With PW91, we obtain for Pt2In3Ga in P-4m2 (at 4.5 GPa) an electronic density of states near the Fermi level (within about 0.2 eV) of 0.391 states/eV per atom.